the reactant-side complex (gas-phase silylation, RhCl(CO)2 + Si2H6 → Rh(SiH3)(CO)2 + SiH3Cl) (total electron spin 0) was studied in ωB97M-V//ωB97X-D3(BJ) (remark: not checked against measurements), where its enthalpy at 298 K with respect to the infinitely separated reactants equals -92.0 kJ mol⁻¹. the gas-phase protolysis Ru(EtCp)2 + HCOOH → Ru(EtCp)(HCOO) + EtCpH (EtCpH: 1-ethylcyclopentadiene) was studied in ωB97M-V//ωB97X-D3(BJ), where its Eckart tunnelling factor κ at 100 °C for the highest TS equals 1, its Eckart tunnelling factor κ at 200 °C for the highest TS equals 1, its Eckart tunnelling factor κ at 300 °C for the highest TS equals 1 and its Eckart tunnelling factor κ at 400 °C for the highest TS equals 1. Within B3LYP-D4/C-PCM, the aqueous cleavage of the Si-O bond of Si(OH)2F-OSiH3 (a cluster model of SiO2) by F⁻ (3 further explicit waters, etchant at 1 mol/L, associative path) (remark: this method missed its lab check) is found to have a ΔG(lower → upper point) at T = 25 °C using the barrier-determining pair from ωB97M-V of 50.8 kJ mol⁻¹. the reaction Hacac* → acac* + H* on Si-terminated MnP-type RhSi(011) (axes b < a < c) (Hacac: acetylacetone (enol), acac: acetylacetonate) was studied in harmonic transition-state theory on optB88-vdW//rev-vdW-DF2 (remark: the same calculation in rev-vdW-DF2 missed its lab check on barriers; the barrier may be too low, as DFT didn't follow the whole path), where its log₁₀ of the forward rate constant kf (s⁻¹) at 200 °C equals 8.1, its log₁₀ of the forward rate constant kf (s⁻¹) at 300 °C equals 8.9, its log₁₀ of the forward rate constant kf (s⁻¹) at 400 °C equals 9.4, its log10 of the reverse rate constant in s⁻¹ at 300 °C, per site at unit coverages equals 5.3 and its log10 of the probability of reaction per surface impingement from the gas at 300 °C equals 0.0. the reaction CH3CH(CH3)OH* → CH3CH(CH2)OH* + H* on Cu(111) was studied in rev-vdW-DF2, where its breaking C-H bond distance at the TS equals 1.72 Å, its absolute value of the transition-state imaginary frequency, frozen slab equals 884 cm-1, its net atomic Bader charges summed over the adsorbate in the transition state equals -0.22 e and its ΔE_ZPE‡ for the forward reaction equals -0.17 eV. Within harmonic transition-state theory on optB88-vdW//rev-vdW-DF2, CH3CH2C(C)O(a) → CH3CHC(C)O(a) + H(a) on the Mo(321) facet (remark: the same calculation in rev-vdW-DF2 missed its lab check on barriers) is found to have a log₁₀ of the forward rate constant kf (s⁻¹) at 200 °C of 8.0, a log₁₀ of the forward rate constant kf (s⁻¹) at 300 °C of 8.8, a log₁₀ of the forward rate constant kf (s⁻¹) at 400 °C of 9.5 and a log10 of the reverse rate constant in s⁻¹ at 300 °C, per site at unit coverages of 6.5. Within transition-state theory with Eckart tunneling on ωB97M-V//ωB97X-D3(BJ), the protonolysis reaction IrF6(g) + HCl(g) → IrClF5(g) + HF(g) (remark: this method missed its lab check on rates; one step's saddle wasn't found in DFT; strong spin-orbit coupling is left out) is found to have a log10 of the high-pressure-limit rate constant (cm³ molecule⁻¹ s⁻¹) at 100 °C of -25.3, a log10 of the high-pressure-limit rate constant (cm³ molecule⁻¹ s⁻¹) at 200 °C of -22.2, a log10 of the high-pressure-limit rate constant (cm³ molecule⁻¹ s⁻¹) at 300 °C of -20.3 and a log10 of the high-pressure-limit rate constant (cm³ molecule⁻¹ s⁻¹) at 400 °C of -18.9. Within ωB97X-D3(BJ), gaseous TiCpCl3⁻ (doublet, anion of: trichloro(cyclopentadienyl)titanium) is found to have a greatest angle between the Ti–Cl and Ti–Cp vectors of 124 deg. Within DLPNO-CCSD(T)/CBS//B3LYP-D4 plus ωB97M-V/SMD solvation, Si nitride Si-N scission by HF (Si(OH)3-NH2 cluster, aqueous phase) (3 extra explicit H2O, [etchant] = 1 M, associative pathway) (remark: this method missed its lab check; the change with temperature is unreliable; ωB97M-V's Si-N barriers are far below those from measured etch rates) is found to have a log10(k_Eyring/s⁻¹) per bond at 80 °C with 1 mol/L etchant of 9.2. Within CCSD(T)//ωB97X-D3(BJ), gas-phase dissociative attachment (e + CoCl2(PH3) → PH3 + CoCl2⁻) (remark: not checked against measurements) is found to have a reaction threshold energy from thermochemistry at 0 K of -1.82 eV. An In atom (bonded to 7 O; 3.89 Å from the defect) at interstitial H (charge -1; as H on metal; nearest metals Ga at 1.7 Å, In at 2.0 Å, In at 2.7 Å, Ga at 3.0 Å and In at 3.6 Å) in amorphous oxide of In and Ga in the atomic ratio 1:1 was studied in LAK on r2SCAN geometries (remark: such values missed their lab check, which had only other elements; a learned potential made the glass; usually not the lowest form at this charge), where its C_Q (e²qQ/h) of ¹¹⁵In equals -347 MHz. A Si atom (bonded to 3 O at 1.62 to 1.64 Å; 1.5 Å from the defect's centre; 5.5 Å into the amorphous SiO2 from the interface) at an O vacancy (charge 0; 5.9 Å into the amorphous SiO2 from the interface) in a stack of amorphous Al2O3 on amorphous SiO2 was studied in PBEsol ΔSCF on HSE06 geometries (remark: atoms' shifts narrowly missed their lab check; one small model of the interface; the frozen core made Si's shifts 12% too large in test molecules), where its core-level shift (CLS) of Si 2p from its mean binding energy inside the pristine (defect-free) amorphous SiO2 equals -0.66 eV, its initial-state contribution to the Si 2p core-level shift relative to the mean line position inside defect-free amorphous SiO2 equals 0.10 eV and its ΔBE(Si 2p), final-state component, w.r.t. avg. BE inside defect-free a-SiO2 equals -0.76 eV. Within rev-vdW-DF2, splitting of AlH(CH3)* into AlH* + CH3* on the mixed aluminum/cobalt-terminated CoAl(110) surface (remark: this method puts whole depositions too far uphill) is found to have an energy change of the surface reaction, each species adsorbed on its own of 0.65 eV. pseudomorphic Pb on clean ZrN(100) was studied in RPBE (remark: the same calculation in r2SCAN+rVV10 missed its lab check on wetting), where its wetting energy per atom for monolayer 1 (relative to unstrained bulk metal, negative if wetting is favorable) equals 0.16 eV, its energy cost per atom of growing monolayer 2 from strain-free bulk metal equals 0.06 eV, its γ(1 ML/substrate) − γ(bare substrate), with μ_metal = E_bulk equals 0.25 J m-2 and its cohesive energy per atom of the first monolayer on the substrate, including film–substrate bonding, vs. free atoms (positive = bound) equals 2.34 eV. the aqueous cleavage of the Al-O bond of Al(OH)2(H2O)-OSi(OH)3 (a cluster model of a silicate of Al) by Cl⁻ (3 further explicit waters, etchant at 1 mol/L, a path on which the metal first binds the new group) was studied in LC-ωPBE-D3(BJ)/SMD//B3LYP-D4 (remark: this method missed its lab check; the metal has fewer neighbors than in many solids, so may react far more easily than its film; the metal may hold too few waters; ωB97M-V's barriers on metals are below measured ones; forms with a further bridge, which can be much lower, were left out), where its maximum Gibbs energy rise from the reactants or any minimum to a later transition state at 25 °C equals 53.8 kJ mol⁻¹ and its log10(k_Eyring/s⁻¹) per bond at 25 °C with 1 mol/L etchant equals 3.4. an isolated pair of neutral Sc and W atoms (lowest electronic state found, relative to the separate atoms) was studied in scalar-relativistic CCSD(T) (remark: not checked against measurements), where its interaction potential at an internuclear distance of 0.4 Å equals 4009.8 eV, its interaction potential at an internuclear distance of 0.45 Å equals 2798.7 eV, its interaction potential at an internuclear distance of 0.5 Å equals 2003.5 eV, its interaction potential at an internuclear distance of 0.6 Å equals 1098.1 eV, its interaction potential at an internuclear distance of 0.7 Å equals 631.7 eV and its interaction potential at an internuclear distance of 0.8 Å equals 368.5 eV.